We ran r2SCAN meta-GGA on Rb$_{7}$CaLu$_{6}$F$_{27}$ (No. 44) and found that its density is 4.47 g/cm³, its energy above competing phases is 70 meV/atom and its cohesive energy is 5.25 eV/atom.
We ran r2SCAN meta-GGA on barium zinc fluoride (No. 88) and found that its density is 4.64 g/cm³, its energy above competing phases is 47 meV/atom and its cohesive energy is 4.53 eV/atom.
We ran r²SCAN+rVV10 on CuZrTaS$_{5}$ (No. 36) and found that its density is 4.83 g/cm³, its energy above competing phases is 48 meV/atom and its cohesive energy is 5.43 eV/atom.
When Li$_{2}$PtNbO$_{2}$ (No. 187) is calculated with GGA-PBEsol, the density is 8.44 g/cm³ and the states at Fermi level is 0.12 per eV per atom.
We ran r2SCAN meta-GGA on ScMg$_{6}$In$_{3}$B$_{8}$ (No. 187) and found that its density is 4.15 g/cm³, its energy above competing phases is 30 meV/atom, its cohesive energy is 4.20 eV/atom and its states at Fermi level is 0.25 per eV per atom.
We ran r²SCAN+rVV10 on cesium tin bromide (No. 167) and found that its density is 4.27 g/cm³ and its cohesive energy is 3.09 eV/atom.
When Mo$_{3}$Se$_{2}$S$_{4}$ (No. 38) is calculated with r²SCAN+rVV10, the density is 5.08 g/cm³, the energy above competing phases is 29 meV/atom and the cohesive energy is 4.85 eV/atom.
When MgTi$_{2}$O$_{2}$(PO$_{4}$)$_{2}$ (No. 14) is calculated with r²SCAN+rVV10, the density is 3.31 g/cm³, the energy above competing phases is -8 meV/atom and the cohesive energy is 6.12 eV/atom.
We ran r²SCAN+rVV10 on potassium disulfide (No. 189) and found that its density is 1.98 g/cm³, its energy above competing phases is -30 meV/atom and its cohesive energy is 3.12 eV/atom. Measurements on it find a density of 1.97 g/cm³.
We ran r²SCAN+rVV10 on antimony trioxide (No. 40) and found that its density is 5.33 g/cm³ and its cohesive energy is 4.24 eV/atom. Experiment gives Sb2O3 (orthorhombic (valentinite), Pccn) a density of 5.67 g/cm³ (298 K). Experiment gives Sb2O3 (phase not stated) a cohesive energy of 4.14 eV per atom (heats of formation).
We ran r²SCAN+rVV10 on RbF$_{3}$ (No. 140) and found that its density is 3.44 g/cm³, its energy above competing phases is 18 meV/atom and its cohesive energy is 2.47 eV/atom.
When CuSi$_{4}$P$_{3}$ (No. 38) is calculated with r2SCAN meta-GGA, the density is 3.03 g/cm³, the cohesive energy is 4.28 eV/atom and the states at Fermi level is 0.053 per eV per atom.
When CdGaSbSe (No. 160) is calculated with r²SCAN+rVV10, the density is 5.59 g/cm³, the energy above competing phases is 13 meV/atom and the cohesive energy is 2.92 eV/atom.
We ran r²SCAN+rVV10 on potassium hexafluorophosphate (No. 148) and found that its density is 3.09 g/cm³, its energy above competing phases is -204 meV/atom and its cohesive energy is 4.29 eV/atom. In the lab, KPF6 (α, cubic, Pa-3) shows a density of 2.591 g/cm³.
We ran r²SCAN+rVV10 on SrCaNF (No. 160) and found that its density is 3.97 g/cm³, its energy above competing phases is 22 meV/atom and its cohesive energy is 4.66 eV/atom.
When Ir$_{3}$Be$_{5}$Si (No. 107) is calculated with r2SCAN meta-GGA, the density is 11.38 g/cm³, the cohesive energy is 5.55 eV/atom and the states at Fermi level is 0.136 per eV per atom.
When RbGaBr4 (Pnma) is calculated with r²SCAN+rVV10, the density is 3.77 g/cm³, the energy above competing phases is 11 meV/atom and the cohesive energy is 2.99 eV/atom.
When Li$_{3}$AgNb$_{4}$O$_{12}$ (No. 146) is calculated with r²SCAN+rVV10, the density is 5.30 g/cm³, the energy above competing phases is 23 meV/atom and the cohesive energy is 6.10 eV/atom.
When LaBiI$_{2}$Cl (No. 164) is calculated with r2SCAN meta-GGA, the density is 5.23 g/cm³, the energy above competing phases is 145 meV/atom, the cohesive energy is 3.54 eV/atom and the states at Fermi level is 0.02 per eV per atom.
We ran r²SCAN+rVV10 on cubic Laves phase LaNi$_{2}$ and found that its density is 8.85 g/cm³, its energy above competing phases is 12 meV/atom, its cohesive energy is 4.94 eV/atom and its states at Fermi level is 0.50 per eV per atom.
We ran r2SCAN meta-GGA on BaPtCdIn$_{2}$ (No. 107) and found that its density is 8.37 g/cm³, its energy above competing phases is 45 meV/atom, its cohesive energy is 3.32 eV/atom and its states at Fermi level is 0.63 per eV per atom.
We ran r2SCAN meta-GGA on YRhSi$_{2}$ (No. 63) and found that its density is 5.83 g/cm³, its energy above competing phases is 30 meV/atom, its cohesive energy is 5.71 eV/atom and its states at Fermi level is 0.42 per eV per atom.
When AcS$_{3}$ (No. 176) is calculated with r2SCAN meta-GGA, the density is 3.96 g/cm³, the energy above competing phases is 723 meV/atom and the cohesive energy is 4.00 eV/atom.
When SrCaPd$_{2}$H$_{2}$ (No. 99) is calculated with r2SCAN meta-GGA, the density is 5.74 g/cm³, the energy above competing phases is 97 meV/atom, the cohesive energy is 3.38 eV/atom and the states at Fermi level is 0.24 per eV per atom.
We ran r²SCAN+rVV10 on NbSi$_{2}$P$_{4}$H (No. 194) and found that its density is 3.35 g/cm³, its energy above competing phases is 12 meV/atom and its cohesive energy is 4.49 eV/atom.
We ran r2SCAN meta-GGA on Rh$_{3}$InC (No. 221) and found that its density is 10.59 g/cm³ and its states at Fermi level is 0.174 per eV per atom.
We ran r2SCAN meta-GGA on CsCu$_{3}$O$_{2}$ (No. 164) and found that its density is 4.68 g/cm³, its energy above competing phases is -15 meV/atom and its cohesive energy is 3.83 eV/atom.
We ran r2SCAN meta-GGA on NaPtH$_{2}$ (No. 166) and found that its density is 8.56 g/cm³, its cohesive energy is 3.03 eV/atom and its states at Fermi level is 0.144 per eV per atom.
We ran r2SCAN meta-GGA on α-tin monoxide (No. 129) and found that its density is 6.25 g/cm³, its energy above competing phases is 41 meV/atom and its cohesive energy is 4.41 eV/atom. Experimentally, SnO (P4/nmm) has a density of 6.25 g/cm³ (tetragonal, PbO (red) type) and a cohesive energy of 837.1 kJ/mol (standard enthalpy of atomisation at 298 K).
We ran DFT-LDA on AgAuI2 (C2) and found that its density is 8.04 g/cm³.
We ran r²SCAN+rVV10 on CsHgAlTe3 (C2/m) and found that its density is 5.47 g/cm³, its energy above competing phases is 56 meV/atom and its cohesive energy is 2.79 eV/atom.
We ran r2SCAN meta-GGA on D022 niobium trialuminide and found that its density is 4.58 g/cm³, its energy above competing phases is -79 meV/atom, its cohesive energy is 4.78 eV/atom and its states at Fermi level is 0.13 per eV per atom. In experiments on NbAl3 (DO22, I4/mmm), the density is 4.5 g/cm³ (approximate).